Calculated properties

* HfTaSe4 (C2/m, No. 12), -3% biaxial strain in (001), no Poisson relaxation: DFT (LDA) DOS within ~0.2 eV of EF 0.354 states/eV per atom
* Ba8Bi4OH2 (I4/mmm, No. 139): HSE03 calculated band gap Eg 0.87 eV
* TaSi3C4 (P3m1, No. 156), -0.8% strain applied along the [0001] axis: DFT-PBE DOS within ~0.2 eV of EF 0.336 states/eV per atom
* ZnSnCl6 (R-3): DFT-PBE (remark: doubtful) direction-averaged hole mass mh (harmonic mean) 1.083 m0
* PtOS (P3m1, No. 156): rev-vdW-DF2 formation enthalpy -0.50 eV atom⁻¹
* CuAl3 (Cmmm): DFT-PBEsol mean atomic volume 14.6 Å3/atom
* scandium aluminate (I4/mcm, No. 140): MACE-MPA-0+D3(BJ) (machine-learned potential) (remark: without LO-TO splitting) maximum zone-center phonon frequency (no LO-TO splitting) 907 cm-1
* InGa (R-3m): RPBE mean Fermi velocity ⟨vF⟩ 13.12 10⁵ m/s, total energy with respect to the CsCl structure type 5.67 meV/atom
* BaCaZr2O6 (Pmm2, No. 25): DFT-PBE (remark: doubtful) cell parameter along the c axis 4.262 angstrom
* PtCu2NiSi4 (Pm, No. 6): DFT-PBE density 7.421 g/cc, mean nearest-neighbour distance 2.363 angstrom, unit cell dimension a 5.331 angstrom, b 3.514 angstrom, cell parameter along the c axis 5.891 angstrom, ∠(a, c) of the conventional cell 90.68 °
* FeI2 (P4/mmm), on the lattice of CuI2: PBE+D3(BJ) (remark: doubtful) DOS within ~0.2 eV of EF 1.521 states/eV per atom, mean Fermi velocity ⟨vF⟩ 2.116 10⁵ m/s
* ZrTiV2Co4Si4 (Pm): DFT (r2SCAN) mean atomic volume 12.7 Å3/atom
* ordered Sn0.5Si0.5O2 (P2, No. 3), (001) plane strained biaxially by -1%: DFT-PBE unit cell dimension a 5.795 angstrom, b 5.092 angstrom, cell parameter along the c axis 9.537 angstrom, density 3.733 g/cc, mean nearest-neighbour distance 1.723 angstrom, distance from silicon to the closest atom in its first coordination shell 1.619 angstrom
* W2SeTe3 (P3m1), -3% uniaxial strain along [1-100]: DFT-PBE calculated minimum direct band gap 1.008 eV
* CdZnGa4O8 (F-43m, No. 216): SevenNet-l3i5 (machine-learned potential) mean atomic volume 11.4 Å3/atom
* W2Mo2Se7Te (Pm, No. 6): optB88-vdW mean atomic volume 22.3 Å3/atom
* BiIn2GaO6 (R3, No. 146): DFT-PBE (remark: doubtful: it includes the strain energy of another functional's geometry) formation enthalpy -1.39 eV atom⁻¹
* CdZn3S2Se2 (P3m1, No. 156), -1.2% strain applied along the [1-100] axis: SevenNet-0+D3(BJ) (machine-learned potential) total energy per atom referenced to zero strain 0.556 meV/atom, uniaxial stress σ (positive in tension) -0.666 GPa
* HfZr2SiO8 (Cmm2, No. 35): DFT-PBE mean atomic volume 11.6 Å3/atom
* TiMoSe2S2 (P-6m2), -2% biaxial strain in the (0001) plane: DFT (r2SCAN) DOS within ~0.2 eV of EF 0.174 states/eV per atom
* hexagonal barium chloride, under uniaxial strain of -1.5% in the [11-20] direction, other dimensions fixed: SevenNet-l3i5+D3(BJ) (machine-learned potential) total energy per atom referenced to zero strain 1.156 meV/atom, uniaxial stress σ (positive in tension) -0.864 GPa
* silver sulphide (Cmcm, No. 63), -1.5% biaxial strain in (001), no Poisson relaxation: RPBE (remark: without LO-TO splitting) maximum zone-center phonon frequency (no LO-TO splitting) 276 cm-1
* theta-TaN (P-6m2), +3.6% uniaxial strain along [0001], other dimensions held: DFT-PBE mean nearest-neighbour distance 2.270 angstrom, distance from tantalum to the closest atom in its first coordination shell 2.270 angstrom, longest Ta–X distance (X = first-shell neighbor) 2.270 angstrom
* HfTa2TiO8 (Cmm2, No. 35): PW91 DOS within ~0.4 eV of EF 0.446 states/eV per atom, spin polarization around the Fermi energy 41.91 %, largest local magnetic moment (spin contribution) 0.711 Bohr magnetons